Within DFT-PBEsol, K$_3$Na$_2$AgTe$_3$ (Amm2, no. 38) is found to have a V/N of 30.8 Å3/atom.